Calculated properties

According to HSE06 on r2SCAN geometries, an O atom (bonded to 2 Ga and 2 Zn; to 1 Ga and 2 Zn without the defect; 3.10 Å from the defect) at interstitial H (charge -1; as H on metal; nearest metals Zn at 1.7 Å, Zn at 1.7 Å, Ga at 3.1 Å, Ga at 3.2 Å and Ga at 3.4 Å) in amorphous Ga-Zn oxide (Ga:Zn = 1:1) (remark: such values missed their lab check; a learned potential made the glass; usually not the lowest form at this charge) has a ¹⁷O C_Q of -2.99 MHz.
At the r2SCAN molecular dynamics level, one impact of a neutral 25 eV Br atom on clean monoclinic HfO2(-111) surface (incident along the normal, aimed at a point 0.1 Å from the highest Hf atom, on a line that passes 1.69 Å from O at the top and 0.10 Å from Hf 0.9 Å below the top, slab at 0 K, depths below the host's highest atom, negative above it) (remark: the total energy wasn't well conserved; one trajectory, not a mean) shows a kinetic energy of the projectile at t = 1.2 fs of 25.08 eV, a kinetic energy of the projectile at t = 9.2 fs of 25.21 eV, a kinetic energy of the projectile at t = 17.3 fs of 25.49 eV, a kinetic energy of the projectile at t = 25.3 fs of 25.66 eV, a kinetic energy of the projectile at t = 33.5 fs of 21.53 eV and a kinetic energy of the projectile at t = 42.8 fs of 1.70 eV.
According to rev-vdW-DF2//r2SCAN+rVV10, the reaction Si(OCH3)3* + CH3OH(g) → Si(OCH3)4* + H* (on O) at a top Si atom (originally bonded to 4 O) on amorphous SiO2 with 1.4 free OH per nm² (1.45 nm² cell) (remark: not checked against measurements; a state may be metastable; another Si also takes a fifth neighbour, which the equation doesn't show; one patch of a glass that a learned potential made; the site is in a strained three-membered ring; the surface is metastable, as it has a lower form) has a reaction energy of the ligand's uptake of -0.38 eV.
At the DFT (r2SCAN) level, an O atom (bonded to 3 Ga at 1.84 to 1.89 Å) in amorphous Ga-Zn oxide (Ga:Zn = 5:1) (defect-free, quenched sample 6) (remark: such values missed their lab check; a learned potential made the glass) shows a ¹⁷O C_Q of 6.12 MHz and an EFG asymmetry parameter η of 0.18.
At the LAK on r2SCAN geometries level, an In atom (bonded to 5 O; 3.84 Å from the defect) at an O vacancy holding one H (charge +1; as H on metal; the missing O was bonded to 2 In and 1 Ga; nearest metals Ga at 1.8 Å, In at 2.1 Å, In at 2.6 Å, In at 3.2 Å and In at 3.7 Å) in a-InGaZnO (In:Ga:Zn = 3:1:1) (remark: such values missed their lab check, which had only other elements; a learned potential made the glass) shows a ¹¹⁵In C_Q of 252 MHz.
At the DFT (r2SCAN) level, an O atom (bonded to 4 In; 3.42 Å from the defect) at an O vacancy with one H 2.6 Å away (charge -1; as H on metal; the missing O was bonded to 3 In; the metals nearest to the vacant site are In at 1.9 Å, In at 2.2 Å, In at 2.3 Å, In at 2.9 Å and Zn at 3.2 Å) in a-InGaZnO (In:Ga:Zn = 10:1:1) (remark: not checked against measurements; a learned potential made the glass; it may ionize in a larger cell; metals trap two of the electrons, and in HSE06 such forms are almost never as stable as charge +1; without the cell's charged background, about 0.2 eV higher per unit of positive charge; with the core hole its sign may differ) shows an initial-state O 1s binding energy relative to the average for oxygen in the defect-free film of 0.08 eV and an O 1s binding energy shift without final-state effects, relative to the same atom in the absence of the defect of -0.04 eV.
According to HSE06 on r2SCAN geometries, an In atom (neighbours O at 2.08, 2.08, 2.17, 2.21, 2.22 and 2.48 Å; nearest metal Ga at 3.02 Å; 3.45 Å from the defect) at an O vacancy holding one H (charge 0; as H on metal; the missing O was bonded to 2 In and 1 Ga; nearest metals Ga at 2.0 Å, In at 2.3 Å, In at 2.9 Å, Ga at 3.0 Å and In at 3.5 Å) in a-InGaZnO4 at a low density of 5.24 g/cm³ (remark: not checked against measurements; a learned potential made the glass; it may ionize in a larger cell; this method's Ga and In couplings were 30 to 70% too small in two measured radicals; the isotropic part lacks core polarization; this form is never the stable one in HSE06) has an isotropic ¹¹⁵In HFCC of 200 MHz, a weakest principal hyperfine coupling to the indium-115 nucleus of 197 MHz, a principal value of A(¹¹⁵In) with the second-largest magnitude of 197 MHz and a largest-magnitude principal value of the ¹¹⁵In hyperfine tensor of 205 MHz.
According to RPBE, an osmium adatom on hafnium (0001) (remark: the same calculation in r2SCAN+rVV10 missed its lab check on barriers; the slab's magnetism may be an artefact) has an activation energy for adatom hopping along the easiest direction of 0.293 eV.
According to RPBE//rev-vdW-DF2, cleavage of HCO* into CO* + H* on a D0₂₃ ZrAl3(110) slab terminated by Al (remark: the barrier may be too low, as DFT didn't follow the whole path) has a forward activation barrier from the adsorbed reactant of 1.08 eV.
At the RPBE//r2SCAN+rVV10 level, the reaction Sc(tfac)* + 2 F* → Sc vacancy + ScF2(tfac)(g) (tfac = trifluoroacetylacetonate) at a top Sc atom (originally bonded to 5 F) on fivefold site on the (100) surface of ScF3 (1.62 nm² cell) (remark: not checked against measurements; includes a rearrangement of the surface; the vacancy's form may be peculiar to r2SCAN+rVV10) shows a desorption energy of the volatile etch product of 3.90 eV.
At the BEEF-vdW on rev-vdW-DF2 geometries level, an ordered monolayer of the phosphonic acid C6H2F5O3P (R-PO(OH)2 → RPO3H* + H*, R = pentafluorophenyl, H* on a surface anion) on clean monoclinic WO3(001) (1.84 molecules per nm², 1 per cell) (remark: not checked against measurements; protons moved, so the layer isn't quite the equation's product) shows a SAM formation energy per molecule vs the unfunctionalized surface and gas-phase precursor (negative if exothermic) of -1.66 eV.
At the r2SCAN ΔSCF on r2SCAN+rVV10 geometries level, an F atom (bonded to B, and to Mg of the surface; one of 2 alike) of intact adsorbed BF3 on bare (100) face of MgO (coverage 0.71 per nm²) (remark: its lab check passed, but had no case like this) shows a BE(F 1s) relative to E_vac of the surface prior to adsorption (single-line experimental calibration) of 691.01 eV.
According to HSE06-D3(BJ)//r2SCAN+rVV10 with a CCSD(T) cluster correction, the reaction N-Zr(NH2)(NMe2)2* + NH3 → N-Zr(NH2)2(NMe2)* + HNMe2 (co-reactant's ligand exchange; following N-H* + Zr(NMe2)4 → N-Zr(NMe2)3* + HNMe2 and then N-Zr(NMe2)3* + NH3 → N-Zr(NH2)(NMe2)2* + HNMe2; the grafted Zr is bonded to one NH and one NH2 of the surface) on NH2/NH-terminated β-Si3N4(0001) (6.0 and 6.0 nm⁻², respectively) (1.50 nm² cell) (remark: not checked against measurements) has an energy of reaction ΔE_r (reactants and products both separated) of 0.46 eV, an energy of reaction with all products still adsorbed, relative to the isolated reactants of -0.43 eV and an energy cost of releasing the product molecule from the surface into the gas phase of 0.89 eV.
At the DFT (r2SCAN) level, substitutional F on the S site adjacent to substitutional Ta on the Mo site in molybdenite (MoS2) (space group P6_3/mmc, hexagonal) (2H polytype, at the measured lattice, charge 0, atom: S with 2 Mo at 2.41 to 2.42 Å and 1 Ta at 2.43 Å, 2.4 Å from the defect) shows a net Bader charge on S in the ground state of -0.72 e and a shift in the QTAIM atomic charge of S from its value in the defect-free crystal of -0.09 e.
According to r2SCAN+rVV10, atomic N on a single SnS2 sheet (1T polytype, isolated adatom) has a closest S separation at the diffusion saddle point (lowest-barrier hop) of 1.54 Å, a z_TS − z_top(clean) for the lowest-barrier hop of 1.26 Å, a q_Bader at the saddle point of the easiest hop of -1.03 e and a magnitude of the adatom's Hirshfeld spin moment at the transition state of the lowest-barrier hop of 0.68 Bohr magnetons.
According to RPBE//rev-vdW-DF2, the reaction SiH2I2* → SiH2I* + I* on Si-terminated CoSi2(111) precovered with 1.8 PF3 per nm² (1.12 nm² cell) (remark: not checked against measurements) has a ΔE_rxn (species adsorbed separately) of -0.85 eV.